## K4(CO3)(O2) (Cm, #8)
r²SCAN results
mean atomic volume: 18.7 Å³/atom

## Ca2Mn2Si2C (C2/m, #12)
r²SCAN results
mean atomic volume: 17.1 Å³/atom